{"formula": "loss of the hfac ligand from gas-phase ZrCl3(hfac) to give ZrCl3", "case": "hfac: hexafluoroacetylacetonato", "xc": "ωB97M-V//ωB97X-D3(BJ)", "remark": "not checked against measurements", "ΔE_diss(0 K) [eV]": 5.06}
{"formula": "gas-phase dissociation ScCl3(NHMe2) → ScCl3 + HNMe2", "xc": "CCSD(T)//ωB97X-D3(BJ)", "remark": "not checked against measurements", "ΔE_diss(0 K) [eV]": 1.96}
{"formula": "the gas-phase dissociation Te(NEt2)(OH) → Te(OH) + NEt2", "xc": "CCSD(T)//ωB97X-D3(BJ)", "remark": "not checked against measurements", "ΔE_diss(0 K) [eV]": 2.04}
{"formula": "gas-phase dissociation TeMe(NiPr2) → TeMe + NiPr2", "xc": "r2SCAN-D4//ωB97X-D3(BJ)", "remark": "not checked against measurements", "ΔE_diss(0 K) [eV]": 1.44}
{"formula": "the gas-phase dissociation Ni(CO)(PF3) → Ni(CO) + PF3", "xc": "CCSD(T)//ωB97X-D3(BJ)", "remark": "not checked against measurements; some of this molecule's thresholds have a large triples correction", "ΔE_diss(0 K) [eV]": 1.62}
{"formula": "gas-phase dissociation Mg(SiMe3)Cl → Mg(SiMe3) + Cl", "xc": "CCSD(T)//ωB97X-D3(BJ)", "remark": "not checked against measurements", "ΔE_diss(0 K) [eV]": 4.91}
{"formula": "gas-phase dissociation SiCl3(NEtMe) → SiCl3 + NEtMe", "xc": "CCSD(T)//ωB97X-D3(BJ)", "remark": "not checked against measurements", "ΔE_diss(0 K) [eV]": 4.25}
{"formula": "gas-phase dissociation Si(NMe2)2(OMe) → Si(NMe2)2 + OCH3", "xc": "CCSD(T)//ωB97X-D3(BJ)", "remark": "not checked against measurements", "ΔE_diss(0 K) [eV]": 2.92}
{"formula": "gas-phase dissociation MgCp(tBu) → Mg(tBu) + Cp", "xc": "PBE0-D3(BJ)//ωB97X-D3(BJ)", "remark": "not checked against measurements", "ΔE_diss(0 K) [eV]": 3.40}
{"formula": "the gas-phase dissociation CrCp(CO)2(NO) → CrCp(CO)(NO) + CO", "xc": "B2GP-PLYP-D3(BJ)//ωB97X-D3(BJ)", "remark": "not checked against measurements; the double hybrid and the other functionals disagree", "ΔE_diss(0 K) [eV]": 3.83}
{"formula": "gas-phase dissociation V(OMe)3 → V(OMe)2 + OCH3", "xc": "CCSD(T)//ωB97X-D3(BJ)", "remark": "not checked against measurements", "ΔE_diss(0 K) [eV]": 3.55}
{"formula": "gas-phase dissociation Hf(OMe)4(OMe2) → Hf(OMe)4 + Me2O", "xc": "r2SCAN-D4//ωB97X-D3(BJ)", "remark": "not checked against measurements", "ΔE_diss(0 K) [eV]": 0.47}
{"formula": "gas-phase dissociation NiCl2(tmeda) → NiCl2 + tmeda", "case": "tmeda: tetramethylethylenediamine", "xc": "PBE0-D3(BJ)//ωB97X-D3(BJ)", "remark": "not checked against measurements", "ΔE_diss(0 K) [eV]": 2.33}
{"formula": "gas-phase dissociation GeMe3(OMe) → GeMe3 + OCH3", "xc": "CCSD(T)//ωB97X-D3(BJ)", "remark": "not checked against measurements", "ΔE_diss(0 K) [eV]": 4.14}
{"formula": "gas-phase dissociation Zr(vinyl)(NMe2)3 → Zr(vinyl)(NMe2)2 + NMe2", "xc": "r2SCAN-D4//ωB97X-D3(BJ)", "remark": "not checked against measurements", "ΔE_diss(0 K) [eV]": 3.50}
{"formula": "the gas-phase dissociation Pt(CO)3(CNMe) → Pt(CO)3 + CNMe", "case": "CNMe: methyl isocyanide", "xc": "B2GP-PLYP-D3(BJ)//ωB97X-D3(BJ)", "remark": "not checked against measurements", "ΔE_diss(0 K) [eV]": 1.00}
{"formula": "gas-phase dissociation Sb(SMe)3 → Sb(SMe)2 + SMe", "xc": "PBE0-D3(BJ)//ωB97X-D3(BJ)", "remark": "not checked against measurements", "ΔE_diss(0 K) [eV]": 2.43}
{"formula": "gas-phase dissociation NbCl5(NHMe2) → NbCl4(NHMe2) + Cl", "xc": "ωB97M-V//ωB97X-D3(BJ)", "remark": "not checked against measurements", "ΔE_diss(0 K) [eV]": 2.73}
{"formula": "the gas-phase dissociation Zn(dmp)2 → Zn(dmp) + dmp", "case": "dmp: 3-dimethylaminopropyl", "xc": "r2SCAN-D4//ωB97X-D3(BJ)", "remark": "not checked against measurements", "ΔE_diss(0 K) [eV]": 3.08}
{"formula": "gas-phase dissociation W(O)Et4 → W(O)Et3 + C2H5", "xc": "B2GP-PLYP-D3(BJ)//ωB97X-D3(BJ)", "remark": "not checked against measurements", "ΔE_diss(0 K) [eV]": 1.92}
{"formula": "gas-phase dissociation CrO2(NEtMe)2 → CrO2(NEtMe) + NEtMe", "xc": "r2SCAN-D4//ωB97X-D3(BJ)", "remark": "not checked against measurements; the double hybrid and the other functionals disagree", "ΔE_diss(0 K) [eV]": 2.54}
{"formula": "gas-phase dissociation LaCp2H → LaCpH + Cp", "xc": "ωB97M-V//ωB97X-D3(BJ)", "remark": "not checked against measurements", "ΔE_diss(0 K) [eV]": 4.47}
{"formula": "gas-phase dissociation CoCp(CO)(SMe2) → Co(CO)(SMe2) + Cp", "xc": "B2GP-PLYP-D3(BJ)//ωB97X-D3(BJ)", "remark": "not checked against measurements; the double hybrid and the other functionals disagree; a ground state's spin is unsure; spin-contaminated; an electronic state is unsure", "ΔE_diss(0 K) [eV]": 4.71}
{"formula": "gas-phase dissociation Zr(vinyl)(NMe2)3 → Zr(NMe2)3 + C2H3", "xc": "ωB97M-V//ωB97X-D3(BJ)", "remark": "not checked against measurements", "ΔE_diss(0 K) [eV]": 3.61}